Calculated properties

## (100)-oriented CInZr<sub>3</sub> surface (space group C2/m), 9.7 Å thick
DFT-LDA results
density of states within about 0.2 eV of the Fermi level: 0.855 states/eV per atom